DFT results

VCrFe4Pt18 intermetallic [I4/mmm], -0.8% biaxial strain in the (001) plane by r2SCAN meta-GGA (remark: not the ground state) => net magnetic moment μ 1.0 μB/atom
LiLuNiGe (lithium lutetium nickel germanide) [F-43m], on the lattice of LiLuNiSi by LAK => net magnetic moment μ 0.0 μB/atom